DFT results

When the (100) face of orthorhombic SiS2 (silicon disulfide) [No. 33] (slab thickness = 11.7 Å) is calculated with r2SCAN, the electron affinity is 4.89 eV.